## Co$_{4}$AgGa$_{5}$ (No. 123)
r²SCAN results
mean atomic volume: 13 Å^3/atom